amorphous indium gallium oxide with an atomic In:Ga ratio of 3:1, Ga atom (bonded to 5 O; 3.92 Å from the defect) at an O vacancy (charge +2; the missing O was bonded to 2 In and 1 Ga; nearest metals In at 2.3 Å, Ga at 2.3 Å, In at 2.4 Å, Ga at 3.2 Å and In at 3.4 Å) by LAK on r2SCAN geometries (remark: such values missed their lab check; a learned potential made the glass; includes a lasting rearrangement of the glass; the sign means little, as η is near 1) => ⁷¹Ga quadrupolar coupling constant C_Q 10.2 MHz
luzonite Ga₀.₇₅Al₀.₂₅As (space group P4̄3m), chromium dopant on a gallium site, an ordered alloy by DD-RSH-CAM (remark: a charge may not be stable; this method missed its lab check) => highest stable charge q 1 e
palladium silicide (Pd₂Si) (space group P6̄2m), platinum interstitial migration by DFT (r2SCAN) (remark: not checked against measurements) => energy of the true interstitial relative to the lowest-energy configuration, in which it occupies a host site 0.09 eV
gaseous WCl5(NEtMe), name: pentachloro(ethylmethylamido)tungsten by binary-encounter-Bethe (BEB) theory on G0W0 levels//ωB97X-D3(BJ) (remark: not checked against measurements) => total ionisation cross section σ_ion for 10 eV electrons 0.00599 Å², total ionisation cross section σ_ion for 12 eV electrons 1.09 Å², total ionisation cross section σ_ion for 15 eV electrons 5.13 Å², total ionisation cross section σ_ion for 20 eV electrons 13.2 Å², total ionisation cross section σ_ion for 30 eV electrons 24.0 Å², total ionisation cross section σ_ion for 50 eV electrons 32.4 Å²
amorphous In-Ga-Zn oxide (In:Ga:Zn = 1:4:1), O atom (bonded to 2 In and 1 Ga at 1.86 to 2.16 Å), defect-free, quenched sample 7 by LAK on r2SCAN geometries (remark: such values missed their lab check; a learned potential made the glass) => nuclear quadrupole coupling constant C_Q of ¹⁷O 5.11 MHz
amorphous In-Ga-Zn oxide (In:Ga:Zn = 10:1:1), O atom (bonded to 4 In; 1.88 Å from the defect) at an O vacancy with one H 3.1 Å away (charge -1; as H on metal; the missing O was bonded to 4 In; the metals nearest to the vacant site are In at 1.7 Å, In at 1.9 Å, In at 2.2 Å, In at 3.1 Å and In at 3.7 Å) by DFT (r2SCAN) (remark: such values missed their lab check; a learned potential made the glass; it may ionize in a larger cell; metals trap two of the electrons, and in HSE06 such forms are almost never as stable as charge +1) => nuclear quadrupole coupling constant C_Q of ¹⁷O 2.48 MHz, EFG tensor asymmetry 0.53
gallium antimonide (GaSb) (space group F4̄3m), Ga knock-on, bonded to 4 Sb, 144-atom cell at 0 K, kicked about 3° off [100], 53° from pointing at a bonded neighbour, on a line that passes 2.0 Å from the Sb atom 4.7 Å ahead by r2SCAN molecular dynamics (remark: not checked against measurements; from the kinematics of one head-on collision with a free atom) => lowest H ion impact energy that can deliver the threshold recoil for any residual damage 222 eV, lowest He ion impact energy that can deliver the threshold recoil for any residual damage 60.9 eV, lowest B ion impact energy that can deliver the threshold recoil for any residual damage 26.9 eV, lowest F ion impact energy that can deliver the threshold recoil for any residual damage 18.6 eV, lowest Ar ion impact energy that can deliver the threshold recoil for any residual damage 13.5 eV, lowest As ion impact energy that can deliver the threshold recoil for any residual damage 12.5 eV
AlH(CH₃) adsorbed on the CO-precovered Al-terminated RuAl(100) surface (11.2 CO/nm²), 1.07 nm² cell by rev-vdW-DF2 (remark: this method missed its lab check on clean surfaces; the layer rearranges into a higher form than its reference, and a lower one may exist; an adsorbed state may be short-lived; it binds differently on the clean surface) => ΔΔE_ads vs. clean surface (positive = weaker binding) 0.66 eV